* TaRu2Ag (I-4m2): HSE06 ΔE_f 0.15 eV per atom
* Hf2ZrCaO7 (C2, No. 5): r²SCAN static ε_r 11.2